Calculated properties

With HSE06-D3//r2SCAN+rVV10, we obtain for hexafluorobutadiene adsorbed on α-cristobalite SiO2(101) with 4.9 Si-CH3 per nm² (coverage 0.61 per nm², reacted: C5H3F6 (with CH3 from the surface, on Si)) (remark: not checked against measurements; other products may be lower) an energy change on reactive adsorption of the gas-phase molecule (negative if exothermic) of -0.86 eV.
With B3LYP-D4/C-PCM, we obtain for the second transition state in the aqueous cleavage of the Ge-Ge bond of GeH2(GeH3)-GeH3 (a cluster model of germanium) by water (helped by H3PO4) (3 further explicit waters, etchant at 1 mol/L, direct path with no adduct; at this point: H transfer) a Ge–Ge distance to the leaving group of 4.221 angstrom and a magnitude of the imaginary vibrational frequency of 740 cm-1.
Calculations on HF on clean Cu(111) (molecularly adsorbed at 1.14 per nm²) with RPA@PBEsol//r2SCAN+rVV10 (remark: not checked against measurements) yield an electronic adsorption energy ΔE_ads, exothermic negative of -0.01 eV.
Calculations on the gas-phase ligand exchange WH2Cp2 + AlCl3 → WHCp2Cl + AlHCl2 with transition-state theory with Eckart tunneling on r2SCAN-D4//ωB97X-D3(BJ) (remark: not checked against measurements; the pair may be trapped as a complex) yield a log10 k at 100 °C (high-pressure limit, k in cm³ molecule⁻¹ s⁻¹) of -20.9, a log10 k at 200 °C (high-pressure limit, k in cm³ molecule⁻¹ s⁻¹) of -19.4, a log10 k at 300 °C (high-pressure limit, k in cm³ molecule⁻¹ s⁻¹) of -18.7 and a log10 k at 400 °C (high-pressure limit, k in cm³ molecule⁻¹ s⁻¹) of -18.2.
With DD-RSH-CAM, we obtain for the point defect As_i in 2H-molybdenum disulfide (P63/mmc) a shortest As–S bond length, q = +3 of 2.46 angstrom, a shortest As–S bond length, q = +2 of 2.46 angstrom, a shortest As–S bond length, q = +1 of 2.47 angstrom and a shortest As–S bond length, q = -1 of 2.05 angstrom.
Calculations on the reaction Mo((CH3)3CN)2Cl2* + Zn(C2H5)2* → Mo((CH3)3CN)2Cl* + Zn(C2H5)2Cl* on Mo(110) with harmonic transition-state theory on rev-vdW-DF2 (remark: this method missed its lab check on barriers; close to its periodic image, so may depend on the cell's size; the barrier may be far too high, as the path may not begin at the reactant's lowest pose; only an estimate, as no saddle converged; a reactant or product has no intact minimum) yield a log10 of the site-normalized forward rate constant in s⁻¹ at unit coverages, 200 °C of -1.5, a log10 of the site-normalized forward rate constant in s⁻¹ at unit coverages, 300 °C of 0.7 and a log10 of the site-normalized forward rate constant in s⁻¹ at unit coverages, 400 °C of 2.2.
Calculations on the aqueous cleavage of the Al-N bond of [Al(OH)3-NH2]⁻ (a cluster model of AlN in an alkali) by HF with H3O⁺ (pathway with the new ligand coordinating to the metal first, 3 additional explicit waters, preformed etchant complex at 1 mol/L) with LC-ωPBE-D3(BJ)/SMD//B3LYP-D4 (remark: this method missed its lab check; includes the metal's uptake of water; the metal may hold too few waters) yield a complexation free energy at 25 °C (reactant complex minus separated reactants) of -131.6 kJ mol⁻¹, a Gibbs free energy of the first transition state (Al-F bond formation and 3 H transfers) relative to the separated reactants at 25 °C of -108.8 kJ mol⁻¹, a G(intermediate) − G(separated reactants) at 25 °C (bond intact, new non-aqua ligand on the metal) of -169.8 kJ mol⁻¹, a ΔG of TS2 vs. separated reactants (Al–N cleavage, 25 °C) of -140.1 kJ mol⁻¹ and a relative free energy of the product complex (PC) at 25 °C, with the sum of the isolated reactants set to zero of -180.5 kJ mol⁻¹.
With DFT-HSE06, we obtain for wurtzite Al0.67Sc0.33N with La on 16.7% of the cation sites (stress-free, one quasi-random Al24Sc16La8N48 cell) a longitudinal wave velocity along the c axis at constant electric displacement of 7.41 km/s.
With optB88-vdW//rev-vdW-DF2, we obtain for the reaction MoO(NH2)* → Mo(NH2)* + O* on Mo/N-terminated β-Mo2N(001) (remark: the same calculation in rev-vdW-DF2 missed its lab check) an energy barrier for the surface reaction from the adsorbed initial state of 1.76 eV.
Calculations on gaseous MoO2(NEtMe)⁻ (singlet, anion of: (ethylmethylamido)dioxomolybdenum) with r2SCAN-D4//ωB97X-D3(BJ) yield a singlet–triplet splitting ΔE_ST (triplet minus singlet, no ZPE) of 0.30 eV.
With scalar-relativistic r2SCAN, we obtain for an isolated pair of neutral Mn and I atoms (lowest electronic state found, relative to the separate atoms) (remark: not checked against measurements) an interaction energy at a separation of 0.3 Å of 8315.4 eV, an interaction energy at a separation of 0.35 Å of 5623.6 eV, an interaction energy at a separation of 0.4 Å of 3949.9 eV, an interaction energy at a separation of 0.45 Å of 2853.0 eV, an interaction energy at a separation of 0.5 Å of 2064.4 eV and an interaction energy at a separation of 0.6 Å of 1111.2 eV.
Calculations on an Mg atom adsorbed on free-standing defective graphene with a tetravacancy, one C and its first-neighbour shell being absent with RPBE on r2SCAN+rVV10 geometries (remark: not checked against measurements; leaving the opening costs more) yield a trans-sheet penetration energy barrier measured from the as-landed position of 0.04 eV.